First-principles data

Task: estimate the DFT (PBEsol) result for CuLuO₂ (#194).
Answer: m_h* (harmonic average over directions) 1.388 m_e, G_VRH 36.99 GPa, Young's modulus E in the Hill approximation 101.6 GPa, C11 195.8 GPa and C12 68.11 GPa

Task: estimate the DFT (PBEsol) result for Ru₃Pt (#221).
Answer: ΔE_f 0.06 eV per atom

Q: What does DFT (PBEsol) give for Nb₂Mg₃O₈ (#12)?
A: The volume per atom is 11.8 A^3/atom.

Q: What does BLYP give for NiScLiSi (#216) (+1.2% biaxial strain in the (001) plane)?
A: The strain energy is 2.221 meV/atom and the mean in-plane stress (negative in compression) is 2.115 GPa.

Q: What does SevenNet-l3i5+D3(BJ) (machine-learned potential) give for MgCs₂H₄ (#139) (-1.6% uniaxial strain along [100])?
A: The frequency of the lowest Γ-point optical mode (negative values denote imaginary frequencies) is -257.7 cm⁻¹.

Q: What does DD-RSH-CAM+SOC give for Mg₆SiO₈ (#225)?
A: The calculated direct band gap is 9.145 eV.

Task: estimate the HSE06+D3 result for Mn₂BeO₈ (#164).
Answer: frequency of the lowest Γ-point optical mode (negative values denote imaginary frequencies) -96.78 cm⁻¹

Q: What does HSE06 hybrid DFT give for SnInAuCu₃ (#156)?
A: The near-Fermi-level density of states (DOS, window half-width ≈ 0.2 eV) is 0.265 states/eV per atom.

Task: estimate the HSE06 hybrid DFT result for Cu4SnBi (F-43m).
Answer: volume per atom 16.7 A^3/atom

Q: What does DFT (PBEsol) give for HfTiMnIr (P4mm)?
A: The ΔE_f is -0.62 eV per atom.

Q: What does r2SCAN meta-GGA give for InKS₂ (#119)?
A: The ΔE_f is -1.13 eV per atom.

Task: estimate the r2SCAN meta-GGA result for Mo₃TiB₄ (#25).
Answer: ΔE_f -0.69 eV per atom

Task: estimate the MACE-MPA-0 (machine-learned potential) result for ZnAuZrSc (#99).
Answer: frequency of the lowest Γ-point optical mode (negative values denote imaginary frequencies) 78.11 cm⁻¹

Q: What does PET-MAD-S 1.6 (machine-learned potential) give for TiAl3-type Pd₃Ta (+1.2% uniaxial strain along [100])?
A: The strain energy is 0.965 meV/atom and the stress along the uniaxial loading direction (positive for tension) is 1.654 GPa.

Q: What does DFT (PBEsol) give for PdAu₂Mg₆ (#164)?
A: The ΔE_f is -0.44 eV per atom.

Q: What does PET-OMAD-S (machine-learned potential) give for CdMgO₂ (#166) (remark: without LO-TO splitting)?
A: The highest phonon wavenumber at q = 0 (without LO–TO splitting) is 483 cm⁻¹.